First-principles data

crystal	space group	system	functional	remark	result
InGaZnO4	#10	Ga_Zn–v_In, cations ordered, energetically most favourable configuration at each charge	DD-r2SCAN	not checked against measurements	V_rel (q = -2, EF = VBM) -1.1 Å^3; relaxation volume in charge state -2 with the Fermi level at the conduction band minimum -8.5 Å^3; biaxial strain coefficient of the formation energy ((001) plane, tensile strain positive) in charge state -2, Fermi energy at the valence-band maximum 33 meV/%; rate of change of formation energy with axial tensile strain, stress applied along [100] only, charge -2, electron chemical potential at the valence band maximum 31 meV/%
rock-salt ZrN	#225	vanadium at the Zr position	PBEsol	not checked against measurements	V_rel -5.2 Å^3; local moment of the impurity atom 1.2 μB; change in total magnetic moment due to the defect 1.2 μB; slope of the defect formation energy versus biaxial strain in the (001) plane (tensile positive) 140 meV/%; strain coefficient of the formation energy for uniaxial stress along [100], tension positive 59 meV/%
ferroelectric orthorhombic HfO2	-	S_O–v_O, in the most stable geometry along its diffusion pathway	r2SCAN	a rival form or path lies close; not checked against measurements	V_rel (q = +2, EF = VBM) 12.8 Å^3; relaxation volume in charge state +2 with the Fermi level at the conduction band minimum 16.3 Å^3
Ag	#225	point defect Ti_Ag	r2SCAN	it's magnetic in only some functionals	defect relaxation volume (216-site supercell) 0.7 Å^3; nearest defect atom–Ag distance 2.90 Å; Bader charge on the Ti point-defect atom 1.30 e; local magnetic moment of the Ti defect atom, positive when parallel to the cell's total moment 1.43 μB
GaN	-	F_N–P_N, lowest-energy configuration for each charge state	DD-r2SCAN	not checked against measurements	V_rel (q = +2, EF = VBM) 20.3 Å^3; relaxation volume in charge state +2 with the Fermi level at the conduction band minimum 32.4 Å^3; biaxial strain coefficient of the formation energy ((001) plane, tensile strain positive) in charge state +2, Fermi energy at the valence-band maximum -481 meV/%; lowest slope of formation energy vs. tensile strain among defect orientations, uniaxial stress along [100], charge +2, Fermi level at the valence band maximum -167 meV/%; upper limit over orientations of the formation energy vs. tensile strain slope, uniaxial stress along [100], charge +2, Fermi energy at the valence band edge -151 meV/%
L12 Al3Sc	-	point defect Ag_Sc	PBEsol	not checked against measurements	V_rel 1.0 Å^3; slope of the defect formation energy versus biaxial strain in the (001) plane (tensile positive) -9 meV/%; strain coefficient of the formation energy for uniaxial stress along [100], tension positive -4 meV/%
Au	#225	point defect Sb_Au	r2SCAN	-	defect relaxation volume (216-site supercell) 7.5 Å^3; nearest defect atom–Au distance 2.97 Å; Bader charge on the Sb point-defect atom 0.67 e
PtSi	Pnma	interstitial N	PBEsol	the crystal distorts easily, so it may depend on the cell; a host atom left its site as it relaxed	defect relaxation volume (192-site supercell) 9.6 Å^3; nearest defect atom–Si distance 1.74 Å; Bader charge on the N point-defect atom -2.16 e
AuAl2	Fm-3m	interstitial F, another low site, F next to 2 Al, 1.50 Å from the nearest ideal Al site	r2SCAN	rough, from a coarse k-mesh	V_rel 14.2 Å^3
β-Si3N4	#176	point defect S_N, lowest-energy configuration for each charge state	DD-r2SCAN	a doubtful state; not checked against measurements	V_rel (q = -1, EF = VBM) 10.1 Å^3; relaxation volume in charge state -1 with the Fermi level at the conduction band minimum 7.8 Å^3; biaxial strain coefficient of the formation energy ((001) plane, tensile strain positive) in charge state -1, Fermi energy at the valence-band maximum -398 meV/%; lowest slope of formation energy vs. tensile strain among defect orientations, uniaxial stress along [100], charge -1, Fermi level at the valence band maximum -187 meV/%; upper limit over orientations of the formation energy vs. tensile strain slope, uniaxial stress along [100], charge -1, Fermi energy at the valence band edge -54 meV/%
Si	-	Al_Si–F_i, lowest-energy configuration for each charge state	DD-r2SCAN	-	relaxation volume in charge state 0 17.3 Å^3; formation energy sensitivity to equibiaxial tensile strain in the (001) plane for the defect with charge 0, ∂E_form/∂ε -135 meV/%; lowest slope of formation energy vs. tensile strain among defect orientations, uniaxial stress along [110], charge 0 -96 meV/%; strain derivative of the defect formation energy for uniaxial stress along [110] (tensile strain positive), charge state 0, maximum over defect orientations -30 meV/%
zinc-blende SiC	-	P_Si–v_C, lowest-energy configuration for each charge state	HSE06	not checked against measurements	relaxation volume in charge state 0 -2.3 Å^3; minimum dE_f/dε over defect orientations for biaxial tensile strain in the (001) plane, charge state 0 1 meV/%; max. slope of formation energy vs. (001) biaxial tensile strain across orientational variants of the defect, charge 0 129 meV/%; lowest slope of formation energy vs. tensile strain among defect orientations, uniaxial stress along [110], charge 0 -59 meV/%; strain derivative of the defect formation energy for uniaxial stress along [110] (tensile strain positive), charge state 0, maximum over defect orientations 196 meV/%
rutile GeO2	#136	point defect As_i, in the most stable geometry along its diffusion pathway	HSE06	a rival form or path lies close; not checked against measurements	V_rel (q = +3, EF = VBM) 24.1 Å^3; relaxation volume in charge state +3 with the Fermi level at the conduction band minimum 49.5 Å^3
hexagonal La2O3	#164	Al_La–v_La, lowest-energy configuration for each charge state	r2SCAN	not checked against measurements	V_rel (q = -3, EF = VBM) -3.3 Å^3; relaxation volume in charge state -3 with the Fermi level at the conduction band minimum -4.1 Å^3; biaxial strain coefficient of the formation energy ((001) plane, tensile strain positive) in charge state -3, Fermi energy at the valence-band maximum 82 meV/%; lowest slope of formation energy vs. tensile strain among defect orientations, uniaxial stress along [100], charge -3, Fermi level at the valence band maximum -3 meV/%; upper limit over orientations of the formation energy vs. tensile strain slope, uniaxial stress along [100], charge -3, Fermi energy at the valence band edge 25 meV/%
rutile SnO2	-	point defect O_i, lowest-energy configuration for each charge state	HSE06	not checked against measurements	V_rel (q = +1, EF = VBM) 8.9 Å^3; relaxation volume in charge state +1 with the Fermi level at the conduction band minimum 17.7 Å^3
Al3Ir	#194	point defect v_Al, site of multiplicity 2 and symmetry -6m2	r2SCAN	the crystal distorts easily, so it may depend on the cell	defect relaxation volume (144-site supercell) -4.7 Å^3